Ca2SeS(10-14) (#166), Ca2SeS-terminated, with Ca2SeS beneath, from the bulk band edges
functional: DFT-HSE06
electron affinity: 2.13 eV

BaNiO2(111) (#63), terminated by a half layer of Ba, with O beneath, from the bulk band edges
functional: DFT-HSE06
electron affinity: 1.15 eV

MgBeTe2(101) (#122), terminated by a half layer of Te, with Mg beneath, from the bulk band edges
functional: r2SCAN+rVV10
electron affinity: 3.27 eV

CdZn3Se4 (Amm2), (001) surface, ending in half a plane of Zn over 2 Se, from the bulk band edges
functional: DFT-HSE06
electron affinity: 3.77 eV